Calculated properties

Formula	Symmetry	Case	Theory	Result
scandium platinum silicide (ScPt2Si)	Cmcm, no. 63	(110) slab, film 3.4 angstroms in thickness	LDA	theoretical band gap Eg 0.00 eV
SrIrNiSb2	P4/nmm	(100) surface, 11.4 Å film	r²SCAN	DOS near EF (about ±0.2 eV) 0.630 states/eV per atom
Ag2CdGeSe3Te	Cm	(010) surface, 12.6 Å film	HSE06	theoretical band gap Eg 1.63 eV
strontium aluminum oxide (Sr3AlO)	Pm-3m, no. 221	-	OFR2	DOS near EF (about ±0.4 eV) 0.683 states/eV per atom
intermetallic RuNi7	Fm-3m, no. 225	Mn atom occupying a Ru lattice site (Mn_Ru), 1-in-4 replacement	PBEsol	DOS near EF (about ±0.4 eV) 1.524 states/eV per atom; spin polarization near EF -36.68 %; total magnetic moment per cell 20.17 μB; highest spin magnetic moment among all atomic sites 3.143 μB
titanium tantalum germanide (Ti2TaGe)	P4/mmm, no. 123	(110) slab, film 7.0 angstroms in thickness	HSE12+SOC	DOS near EF (about ±0.2 eV) 0.492 states/eV per atom
ReSTe	F-43m, no. 216	-	HSE06	theoretical largest spacing between adjacent energy levels near the Fermi level 0.600 eV; theoretical gap between the highest occupied and lowest unoccupied levels 0.600 eV
gold tin arsenide (AuSnAs)	P3m1, no. 156	(11-20) slab, film 5.9 angstroms in thickness	SevenNet-0 (machine-learned potential)	surface energy per unit area 0.25 J/m2
calcium germanide (Ca5Ge3)	I4/mcm, no. 140	neutral Ge interstitial (Ge_i), supercell of 32 atoms, under germanium-rich conditions	PET-OMat-S (machine-learned potential)	energy of formation 0.69 eV
PdAuCu2Sn2	Imma	-	r²SCAN	mixing energy relative to PdCuSn and AuCuSn in the P4/nmm structure 3.585 meV atom⁻¹
scandium vanadium oxide (ScVO3)	R-3, no. 148	(11-20) slab, film 5.1 angstroms in thickness	PBEsol	magnetic moment 0.40 Bohr magnetons per atom
calcite-type ytterbium borate	-	Ga atom occupying a B lattice site (Ga_B), 1-in-8 replacement	r²SCAN	substitution energy 3.07 eV